Simulation summary

compound  space group  functional  result
Ag2BPd6  Fm-3m, #225  PET-OMat-S (machine-learned potential)  bulk modulus 141 GPa
Fe2SiGe7As3P5  P1  GGA-PBEsol  volume 18 Å³ per atom